Calculated properties

Formula	Symmetry	Case	Theory	Remark	Result	experimental value
Bi₂PtCa	P-6m2	-	DFT-r2SCAN	-	density of states N(E) averaged over approximately EF ± 0.4 eV 0.475 states/eV per atom; maximum zone-centre vibrational frequency of the computational cell 141.9 1/cm	-
BaCa3Ge8	R32	-	PET-MAD-S 1.6 (machine-learned potential)	-	lowest q = 0 optical phonon frequency ν_opt (minus sign if imaginary) -47.59 1/cm	-
CaBiS2Br	C2/m	+2% biaxial strain in the (010) plane	WC	-	strain energy per atom 4.270 meV per atom; mean in-plane normal stress in the tension-positive convention 1.225 GPa	-
AgRh₂Ru	P3m1	-	TASK	-	density of states N(E) averaged over approximately EF ± 0.2 eV 1.272 states/eV per atom; mean carrier speed at the Fermi energy 3.197 10⁵ m/s	-
BeZnSe2	R3m	+3% uniaxial strain along [0001], other dimensions held	DFT-r2SCAN	-	⟨dNN⟩ 2.322 angstrom; smallest first-neighbour distance of zinc 2.422 angstrom; largest Zn–ligand distance in the first coordination shell 2.487 angstrom	-
WNb₂TaP₄	Pmm2	-	r²SCAN+SOC	-	enthalpy of formation -0.9 eV per atom	-
Mg4Se3Te	Cm	+1% uniaxial strain along [010], other dimensions held	DFT-r2SCAN	-	low-frequency dielectric constant 7	-
Ru₅NbSi₄	P4/mmm	-	DFT-PBEsol	-	density of states N(E) averaged over approximately EF ± 0.2 eV 0.389 states/eV per atom	-
AlV₃C₂	P6₃/mmc	-	MS0	-	mean atomic volume 11 A^3/atom	-
Ga₄SiGeS₂	I-4	-	DFT-PBEsol	doubtful	ε∞ (isotropic average) 12.70; n∞ (orientational average) 3.564	-
Mg2CdCuS4	R3m	-	PET-MAD-S 1.6 (machine-learned potential)	-	enthalpy of formation -1.0 eV per atom	-
TiMo4	R-3m	-	DFT-r2SCAN	-	D_calc 9.187 g/cc; ⟨dNN⟩ 2.700 angstrom; lattice parameter a 4.442 angstrom; lattice constant c 13.70 angstrom; ⟨d⟩ from the Ti site to its 8 NNs 2.748 angstrom	-
AlRu₃Ta₄	P4/mmm	-	PET-OMAD-S (machine-learned potential)	-	C44 92.89 GPa; Voigt-Reuss-Hill Poisson ratio ν_VRH 0.330; isotropic aggregate VP 4.819 km/s; transverse acoustic velocity vT in polycrystalline form 2.430 km/s; Debye temperature from elastic constants 323.5 K	-
KCl₃	R-3m	-	DFT-PBEsol	-	enthalpy of formation -1.1 eV per atom	-
Zn₃BeSe₃Te	Pmm2	-	DFT-HSE06	-	computed band gap 2.3 eV	-
BeCs₄Sb₂	R-3m	on the lattice of Cs4BeAs2	DFT-HSE06	-	computed band gap 2.0 eV	-
Ba2SrS3	Immm	-	DFT-HSE06	-	computed band gap 3.2 eV	-
Au₄Sr₇Ba	P3m1	-	SevenNet-l3i5 (machine-learned potential)	-	mean atomic volume 45 A^3/atom	-
ScAlN2	R-3m	at 8 GPa	LAK	-	mean atomic volume 10 A^3/atom	-
Sb₄Se₄TeS	P2/m	-0.5% biaxial strain in the (001) plane	r²SCAN+D3(BJ)	without LO-TO splitting	highest-frequency Γ mode without LO–TO splitting 211 1/cm	-
β-W	-	-1.2% biaxial strain in the (110) plane	DFT (LDA)	-	density of states N(E) averaged over approximately EF ± 0.2 eV 0.315 states/eV per atom; strain energy per atom 7.699 meV per atom; mean in-plane normal stress in the tension-positive convention -6.635 GPa	-
In₃Co₂Ni	P4/mmm	-	AM05	-	density of states N(E) averaged over approximately EF ± 0.2 eV 0.669 states/eV per atom; spin polarization around the Fermi energy 2.30 %; largest atomic spin magnetic moment 0.440 μB	-
wurtzite ZnS	P6₃mc	-2.4% uniaxial strain along [11-20], other dimensions held	GLLB-SC	-	computed band gap 3.7 eV	unstrained ZnS (2H, P63mc): band gap 3.91 eV (2 K, gap at Gamma)
Ba4Ag2AsP	P2/m	-	DFT-PBEsol	-	bulk modulus 23 GPa	-
NiPt₂Fe₃	P4/mmm	-	optPBE-vdW	-	computed band gap 0.0 eV	-
AlGaZr	P4/nmm	-	DFT-r2SCAN	-	mean atomic volume 18 A^3/atom	-
In4SbP3	Cm	-	PET-MAD-S 1.6 (machine-learned potential)	-	shear modulus (VRH average) 27.51 GPa; Young's modulus (Voigt–Reuss–Hill average) 71.26 GPa; maximum zone-centre vibrational frequency of the computational cell 308.4 1/cm; InSb–InP mixing energy (P63mc endmembers as reference) 46.95 meV per atom; Voigt-Reuss-Hill Poisson ratio ν_VRH 0.295; estimated Vickers hardness (empirical correlation) 4.155 GPa	-
chalcopyrite AgGaS2	I-42d	-3% biaxial strain in the (110) plane	r²SCAN+rVV10	-	computed band gap 1.6 eV	unstrained AgGaS2 (I-42d): band gap 2.73 eV
NbRuAl	Cmcm	-	DFT-r2SCAN	-	mean atomic volume 16 A^3/atom	-
Sc2S	P4/nmm	-0.75% biaxial strain in the (100) plane	DFT-r2SCAN	-	lattice constant c 9.106 angstrom; D_calc 3.322 g/cc; ⟨dNN⟩ 2.540 angstrom; smallest first-neighbour distance of scandium 2.527 angstrom; largest Sc–ligand distance in the first coordination shell 2.595 angstrom; εzz (z normal to the (100) plane) 0.595 %	-
Nb₂O₂IBr₃	P1	-	HSE06+D3(BJ)	doubtful	directional harmonic mean hole mass ⟨1/mh*⟩⁻¹ 7.446 m₀	-
Hg2CuTi-type GaCoTi₂	-	-	DFT-r2SCAN	doubtful	mean atomic volume 14 A^3/atom	-